Simulation summary

Task: estimate the r2SCAN meta-GGA result for KFeCrV₂O₉H in No. 11.
Answer: density 3.43 g/cm³, energy above competing phases 25 meV/atom and cohesive energy 5.30 eV/atom

Task: estimate the r2SCAN+rVV10 result for MnP-type RhSb.
Answer: density 10.14 g/cm³, cohesive energy 4.84 eV/atom and states at Fermi level 0.359 per eV per atom
As measured, it has a density of 10.27 g/cm³ (X-ray).

Q: What does r2SCAN+rVV10 give for GaCu₂NiP₄ in No. 31?
A: The volume is 15.1 Å³/atom.

Q: What does DFT (PBEsol) give for In₂B in No. 5?
A: The calculated band gap is 0.00 eV.

Q: What does r2SCAN meta-GGA give for Pd₃Te₂ in No. 113?
A: The shear modulus is 22 GPa and the Young's modulus is 60 GPa.

Task: estimate the r2SCAN+U result for TaTiO₄ in No. 51.
Answer: energy of formation -3.14 eV/atom

Task: estimate the r2SCAN meta-GGA result for ZrPtAg₂O₅ in No. 14.
Answer: volume 12.6 Å³/atom

Q: What does r2SCAN+U give for TiRuO4 in P21/c?
A: The density is 5.56 g/cm³ and the energy above competing phases is 31 meV/atom.